monoclinic MoTiCN (space group Cm) (-3.6% equibiaxial strain in (001), other strain components zero) was studied in SevenNet-0 (machine-learned potential), where its energy difference ΔE with respect to the unstrained lattice equals 47.72 meV atom⁻¹ and its mean in-plane stress (negative in compression) equals -20.81 GPa.

Within DFT (PBEsol), Hf3Ta3Al2C4 (space group P3m1) is found to have a ΔEf of -0.74 eV per atom.

Within DFT-LDA, Cu15Al4 (space group P4/mmm) (+3% biaxial strain in the (001) plane) is found to have a calculated VBM–CBM gap of 0.00 eV.

Within DFT (r2SCAN), monoclinic MoWZr2N4 (space group Cm) ((001) in-plane biaxial strain of +1%) is found to have a maximum distance from Zr to its first-shell neighbors of 2.347 Å and a strain perpendicular to the (001) plane of -0.621 %.

Within r2SCAN+D3(BJ), CuGaCl4 (space group P2/m) (remark: doubtful: it includes the strain energy of another functional's geometry) is found to have a ΔEf of -1.04 eV per atom.

orthorhombic ReW (space group Cmmm) ((100) in-plane biaxial strain of +2%) was studied in DFT (r2SCAN) (remark: doubtful: differences from other cells or methods may come from unequal k-meshes, smearings or other settings), where its lowest q = 0 optical phonon frequency ν_opt (minus sign if imaginary) equals 93.97 cm^-1.

tetragonal ZrTiSr2O6 (space group P4/mmm) (cell parameters taken from Sr2TiRuO6) was studied in HSE03, where its calculated min. direct gap equals 3.941 eV.

Within DFT (PBEsol), α-Ga2O3 (space group R-3c) (-2.4% uniaxial strain along [11-20]) is found to have an energy difference ΔE with respect to the unstrained lattice of 5.228 meV atom⁻¹ and a uniaxial tensile stress (negative in compression) of -6.372 GPa.

trigonal TlAuAsCl (space group P3m1) (under an applied pressure of 2 GPa) was studied in DFT-LDA (remark: doubtful), where its ⟨vF⟩ equals 3.549 10⁵ m/s.

tetragonal ordered Sc0.5In0.5N (space group P4/mmm) was studied in PET-OMat-S+D3(BJ) (machine-learned potential), where its V/N equals 12.0 Å3/atom.

Within B3LYP, tetragonal strontium aluminum niobate (space group P4/mmm) ((100) in-plane biaxial strain of -3%) is found to have a calculated VBM–CBM gap of 2.08 eV.

monoclinic Ni2PdPtGe4 (space group Pm) was studied in rSCAN (remark: doubtful: the average over energy may be far from the value at the Fermi level itself, and can even change the other way), where its DOS near EF (about ±0.2 eV) equals 0.328 states/eV per atom.